Calculated properties

Formula & Symmetry & Case & Functional & Remark & Result \\
\hline
tantalum(IV) carbide (TaC) & #225 & Na at the Ta position, chemical potentials bounded by the elemental phases or spontaneous vacancy formation, competing compounds not considered & optB86b-vdW on r2SCAN geometries & not checked against measurements & solution energy (Ta-rich, Na from bulk Na) 2.33 eV; solution energy (C-rich, Na from bulk Na) 1.73 eV \\
amorphous TiSi$_2$O$_6$ with one added Rh atom & - & charge state +3, E$_F$ at midgap, averaged over the lowest-energy site of each cell & r2SCAN & not checked against measurements; a learned potential made the glass & solution energy (against bulk Rh) 3.32 eV; solution energy (against a free Rh atom) -2.09 eV \\
elemental rhodium (Rh) & #225 & Os on a lattice site & optB86b-vdW on r2SCAN geometries & not checked against measurements & solution energy (against bulk Os) 0.04 eV \\
molybdenum hemicarbide (Mo$_2$C) & #60 & interstitial Re & PBEsol on r2SCAN geometries & not checked against measurements; it pushes an atom of Mo off its site & solution energy (against bulk Re) 6.14 eV \\
extra La atom in porous OSG (SiCOH) with CH3:Si = 2:3 & - & charge 0 e, most stable site in each amorphous cell, cell-averaged & r2SCAN+rVV10 on r2SCAN geometries & not checked against measurements; the glass is a bond-switching model & solution energy (against bulk La) 0.86 eV; solution energy (against a free La atom) -3.36 eV \\
BSG oxide with a 4:15 B-to-Si atomic ratio (simulation cell Si$_{30}$B$_8$O$_{72}$) & - & one He atom, most favorable site in one cell, center to nearest glass atom 3.21 Å before insertion, shortest contact after insertion 3.21 Å for He–O & r2SCAN+rVV10 & not checked against measurements; the glass is a bond-switching model & solution energy (from the free gas, negative if bound) -0.04 eV; zero-point correction to the solution energy 0.01 eV \\
titanium (Ti) & #194 & Bi on a lattice site & RPBE on r2SCAN geometries & not checked against measurements & solution energy (against bulk Bi) 0.00 eV \\
extra yttrium atom in amorphous SiOₓ where x = 1.5 & - & charge state +1, E$_F$ at midgap, averaged over the lowest-energy site of each cell & r2SCAN & not checked against measurements; the glass is a bond-switching model; the glass settled further in some cells & solution energy (against bulk Y) -0.15 eV; solution energy (against a free Y atom) -4.26 eV \\
titanium disilicide (TiSi$_2$) & #63 & Au at the Si position, lowest-energy inequivalent site & PBEsol on r2SCAN geometries & not checked against measurements & solution energy (against bulk Au and bulk Si) 0.32 eV \\
hafnium diboride (HfB$_2$) & #191 & interstitial C, most favorable C site, 2-fold coordinated by B, μ_C = μ(diamond) & PBEsol on rescaled r2SCAN geometries & not checked against measurements & solution energy (without zero-point energy) 5.30 eV \\
niobium disilicide (NbSi$_2$) & #180 & Sn at the Si position, chemical potentials bounded by the elemental phases or spontaneous vacancy formation, competing compounds not considered & r2SCAN & not checked against measurements & solution energy (Nb-rich, Sn from bulk Sn) 0.65 eV; solution energy (Si-rich, Sn from bulk Sn) 1.45 eV \\
Ta4N5 & I4/m & La on Ta's site, rich limits set by the pure elements or spontaneous vacancies, ignoring other compounds & RPBE on r2SCAN geometries & not checked against measurements & solution energy (Ta-rich, La from bulk La) 2.25 eV; solution energy (N-rich, La from bulk La) 0.49 eV \\
nickel monosilicide (NiSi) & #62 & V_Ni–C complex, 4 Si and 1 Ni around C, counting Ni vacancy formation relative to pure Ni, C supplied by CH$_4$ with loss of H$_2$ & r2SCAN+rVV10 on rescaled r2SCAN geometries & not checked against measurements & solution energy (without zero-point energy) 4.61 eV; solution energy (with zero-point energy from r2SCAN) 4.06 eV \\
an extra Co atom in amorphous ZrO2 & - & charge +2, Fermi level at mid-gap, mean over cells' lowest sites & r2SCAN+rVV10 on r2SCAN geometries & not checked against measurements; a learned potential made the glass & solution energy (against bulk Co) -0.57 eV; solution energy (against a free Co atom) -5.46 eV \\
platinum dialuminide (PtAl$_2$) & #225 & V_Al–Br complex, Br with 4 Pt and 6 Al neighbors, including Al vacancy formation, chemical potentials from gaseous Br$_2$ for Br and the pure element for Al & r2SCAN+rVV10 on rescaled r2SCAN geometries & not checked against measurements & solution energy (without zero-point energy) 2.41 eV; solution energy (with zero-point energy from r2SCAN) 2.42 eV \\
RuTi & Pm-3m & Re on Ti's site & optB86b-vdW on r2SCAN geometries & not checked against measurements; may not be converged with the cell's size & solution energy (against bulk Re and bulk Ti) 2.40 eV \\
moly disilicide (MoSi$_2$) & #139 & In at the Mo position & r2SCAN & not checked against measurements; may not be converged with the cell's size & solution energy (against bulk In and bulk Mo) 5.64 eV \\
tungsten silicide (WSi$_2$) & #139 & interstitial P, phosphorus in its most stable position, adjacent to 4 Si and 3 W, off-site displacement of host Si, uptake from PH$_3$ with H$_2$ evolution & r2SCAN+rVV10 on rescaled r2SCAN geometries & not checked against measurements & solution energy (without zero-point energy) 6.50 eV; solution energy (with zero-point energy from r2SCAN) 6.34 eV \\
extra Ag atom in OSG (SiCOH) with a CH3:Si ratio of 1:3 & - & charge state +2, E$_F$ at midgap, averaged over the lowest-energy site of each cell & r2SCAN & not checked against measurements; the glass is a bond-switching model & solution energy (against bulk Ag) 5.82 eV; solution energy (against a free Ag atom) 2.95 eV \\
amorphous Zr$_{41}$Si$_{11}$N$_{48}$ with one added Zr atom & - & starting positions at the largest voids, after relaxation, mean over sites & RPBE on r2SCAN geometries & not checked against measurements; a learned potential made the glass; the glass settled further at some sites & solution energy (against bulk Zr) -0.37 eV \\
amorphous Ir$_{45}$Ta$_{55}$ with one added Sb atom & - & starting positions at the largest voids, after relaxation, mean over sites & PBEsol on r2SCAN geometries & not checked against measurements; a learned potential made the glass & solution energy (against bulk Sb) 0.61 eV; solution energy at the easiest hop's saddle (against bulk Sb) 2.26 eV \\
amorphous InGaZnO$_4$ with one added Ir atom & - & charge state -1, E$_F$ at midgap, averaged over the lowest-energy site of each cell & HSE06 on r2SCAN geometries & not checked against measurements; a learned potential made the glass; charge or spin leaves the guest in some cells; an electronic state is unsure & solution energy (against a free Ir atom) -2.21 eV \\
TiC & Fm-3m & Sn on Ti's site, rich limits set by the pure elements or spontaneous vacancies, ignoring other compounds & PBEsol on r2SCAN geometries & not checked against measurements & solution energy (Ti-rich, Sn from bulk Sn) 5.40 eV; solution energy (C-rich, Sn from bulk Sn) 4.73 eV \\
rhodium monosilicide (RhSi) & #62 & Ge at the Rh position, chemical potentials bounded by the elemental phases or spontaneous vacancy formation, competing compounds not considered & optB86b-vdW on r2SCAN geometries & not checked against measurements & solution energy (Rh-rich, Ge from bulk Ge) 2.93 eV; solution energy (Si-rich, Ge from bulk Ge) 1.36 eV \\